{"compound": "FeNi₅", "space_group": "Cmmm", "method": "DFT (PBEsol)", "V/N [A^3/atom]": 10.5}
{"compound": "HgMnSeTe", "space_group": "P4̄m2", "method": "DFT (PBEsol)", "remark": "not the ground state", "density of states within about 0.2 eV of the Fermi energy [states/eV per atom]": 0.156, "spin polarisation near the Fermi level [%]": 3.02, "maximum site-projected spin moment [Bohr magnetons]": 4.247}
{"compound": "Pb₅SnZnSe₇", "space_group": "R3m", "method": "r2SCAN meta-GGA", "ρ_calc [g/cm^3]": 7.574, "mean nearest-neighbour distance [angstrom]": 2.925, "cell length a [angstrom]": 4.255, "unit-cell parameter c [angstrom]": 74.37, "mean bond length between the Se site and its 6 nearest neighbours [angstrom]": 3.036}
{"compound": "PoBiBr", "space_group": "P3m1", "method": "HSE06+D3", "calculated VBM–CBM gap [eV]": 1.24}
{"compound": "Y2Hg2In", "space_group": "P4/mbm", "system": "-1.5% biaxial strain in the (100) plane", "method": "PET-MAD-S 1.6 (machine-learned potential)", "V/N [A^3/atom]": 25.4}
{"compound": "Ca4MgTe5", "space_group": "R-3m", "system": "at 6 GPa", "method": "HSE06 hybrid DFT", "volumetric change [%]": -10.86}
{"compound": "Au₇Ag₂", "space_group": "P3̄1m", "method": "PBEsol+D3(BJ)", "remark": "doubtful: it includes the strain energy of another functional's geometry", "E_f [eV/atom]": -0.01}
{"compound": "MoCo₃B₂", "space_group": "P6/mmm", "method": "r2SCAN meta-GGA", "E_f [eV/atom]": -0.09}